Ti5RuFe4 in P4/mmm
functional: DFT-r2SCAN
remark: without LO-TO splitting
maximum zone-center phonon frequency (no LO-TO splitting): 394 cm^-1

V2FeNiSn2 in I-42d
functional: MACE-MPA-0 (machine-learned potential)
remark: without LO-TO splitting
maximum zone-center phonon frequency (no LO-TO splitting): 254 cm^-1

Hf2ZrCoCu2Al3 in Amm2
functional: PET-OMat-S (machine-learned potential)
remark: without LO-TO splitting
maximum zone-center phonon frequency (no LO-TO splitting): 356 cm^-1

SnZn2Sb2 in I4cm
functional: DFT-PBEsol
remark: without LO-TO splitting
maximum zone-center phonon frequency (no LO-TO splitting): 203 cm^-1